First-principles data

Within ωB97X-D3(BJ), gaseous ZrCl3(dmae)⁻ (doublet, anion of: trichloro(2-dimethylaminoethoxo)zirconium) is found to have a Hirshfeld charge on the Zr atom of 0.38 e, a least positive Hirshfeld charge on one Cl atom of -0.38 e, a most positive Hirshfeld charge on one Cl atom of -0.35 e, a Hirshfeld charge on the 2-dimethylaminoethoxo ligand of -0.28 e, a Hirshfeld spin population on the Zr atom of 0.80 and a lowest Hirshfeld spin population on one Cl atom of 0.03.